Computed values

Within r2SCAN+U, Y2FeSbO7 in Imma (at 300 K) is found to have an ω at 50% κ$_{ph}$ accumulation (100 nm grains) of 82 cm-1 and an ω at 90% κ$_{ph}$ accumulation (100 nm grains) of 370 cm-1.
Within r2SCAN+rVV10, CsHo$_2$Ag$_3$Te$_5$ in Cmcm, orthorhombic (absolute temperature 300 K) is found to have an ω at 50% κ$_{ph}$ accumulation (100 nm grains) of 24 cm-1 and an ω at 90% κ$_{ph}$ accumulation (100 nm grains) of 63 cm-1.
Sr3Y2UP6 in C2/m, No. 12 (T/K = 600) was studied in r2SCAN+rVV10, where its ω at 50% κ$_{ph}$ accumulation (100 nm grains) equals 67 cm-1 and its ω at 90% κ$_{ph}$ accumulation (100 nm grains) equals 128 cm-1.
Mg$_2$GaTaN$_4$ in Pmn2$_1$, orthorhombic (absolute temperature 300 K) was studied in r2SCAN, where its ω at 50% κ$_{ph}$ accumulation (100 nm grains) equals 104 cm-1 and its ω at 90% κ$_{ph}$ accumulation (100 nm grains) equals 263 cm-1.
lanthanum yttrium sulfide in P2$_1$/m, monoclinic (absolute temperature 300 K) was studied in r2SCAN, where its ω at 50% κ$_{ph}$ accumulation (100 nm grains) equals 55 cm-1 and its ω at 90% κ$_{ph}$ accumulation (100 nm grains) equals 147 cm-1.
Ho$_2$Te$_4$O$_{11}$ in C2/c, monoclinic (absolute temperature 600 K) was studied in r2SCAN, where its ω at 50% κ$_{ph}$ accumulation (100 nm grains) equals 47 cm-1 and its ω at 90% κ$_{ph}$ accumulation (100 nm grains) equals 223 cm-1.
SrZrSi$_2$O$_7$ in P2$_1$/c, monoclinic (absolute temperature 300 K) was studied in r2SCAN, where its ω at 50% κ$_{ph}$ accumulation (100 nm grains) equals 64 cm-1 and its ω at 90% κ$_{ph}$ accumulation (100 nm grains) equals 212 cm-1.
Within r2SCAN+rVV10, CeTeCl in P4/nmm, tetragonal (absolute temperature 600 K) is found to have an ω at 50% κ$_{ph}$ accumulation (100 nm grains) of 72 cm-1 and an ω at 90% κ$_{ph}$ accumulation (100 nm grains) of 191 cm-1.
Within r2SCAN, YZnF$_5$ in C2/c, monoclinic (absolute temperature 300 K) is found to have an ω at 50% κ$_{ph}$ accumulation (100 nm grains) of 76 cm-1 and an ω at 90% κ$_{ph}$ accumulation (100 nm grains) of 289 cm-1.
Ca$_5$TaN$_5$ in Pbcm, orthorhombic (absolute temperature 600 K) was studied in r2SCAN, where its ω at 50% κ$_{ph}$ accumulation (100 nm grains) equals 71 cm-1 and its ω at 90% κ$_{ph}$ accumulation (100 nm grains) equals 220 cm-1.
NiFeO$_3$ in R3, rhombohedral (absolute temperature 600 K) was studied in r2SCAN+U, where its ω at 50% κ$_{ph}$ accumulation (100 nm grains) equals 106 cm-1 and its ω at 90% κ$_{ph}$ accumulation (100 nm grains) equals 226 cm-1.
Within r2SCAN, ordered BeGe$_{0.5}$Si$_{0.5}$As$_2$ in I$\bar{4}$, tetragonal (absolute temperature 300 K) is found to have an ω at 50% κ$_{ph}$ accumulation (100 nm grains) of 99 cm-1 and an ω at 90% κ$_{ph}$ accumulation (100 nm grains) of 173 cm-1.